regular Si-Si bond with added 2 F near the interface of SiO2 on relaxed Si0.25Ge0.75(001), distance from interface 2 into the Si0.25Ge0.75: 0.7 Å / DFT (r2SCAN) (remark: one site in one model; shallow levels aren't counted) / q (E_VBM ≤ EF ≤ E_CBM, Si0.25Ge0.75) 0.00 e